Simulation summary

With rev-vdW-DF2, we obtain for the band of the rock of CH2 bonded to C and Si (mixed with the symmetric Si-O stretch of O bonded to C and Si; 2 modes per cell) at the reacting site after the step Si-H* + Si(nPr)(OMe)3 → Si-Si(nPr)(OMe)2* + MeOH on H-saturated Si(100)-2×1 (two H per dimer, one on each Si) (lateral cell size 1.2 nm²) (remark: the product may have lower forms) an intensity-weighted band centre (harmonic) of 677 cm^-1.